Simulation summary

r²SCAN predicts that NaCaBO$_3$ (#15) has a theoretical E$_g$ (direct) of 3.942 eV.

GGA-PBE gives CoO (P42/mmc) a volumetric mass density of 6.397 g/cc, a mean distance to the closest neighbouring atom of 1.885 Å, an a of 2.742 Å, a lattice parameter c of 5.174 Å and a mean distance d$_{avg}$ of the 4 nearest atoms from the Co site of 1.885 Å. Measurements on CoO (cubic, Fm-3m) find a density of 6.43 g/cm³.

r²SCAN predicts that VNbO$_4$ (#65) (at 4 GPa) has a density of electronic states g(E) within roughly 0.2 eV on either side of the Fermi level of 0.405 states/eV per atom, a spin polarization near the Fermi level of 81.25 % and a maximum local spin moment of 1.595 μB.

PBE+D3(BJ) predicts that YTeCl (P63mc) (on the lattice of BiTeCl) has a theoretical E$_g$ of 1.56 eV.

PET-OMAD-S (machine-learned potential) gives Na$_2$PdC$_2$ (#164) a volume per atom of 18.0 Å³ per atom.

r²SCAN predicts that KMgWNbO$_6$ (#216) has a volume per atom of 12.4 Å³ per atom.

GGA-PBEsol predicts that KRbBi$_2$F$_8$ (#10) has a static ε$_r$ of 36.4.

rigid-ion Morse (force field) predicts that ordered Ge$_{0.75}$Si$_{0.25}$O$_2$ (#10) has a volume per atom of 9.1 Å³ per atom.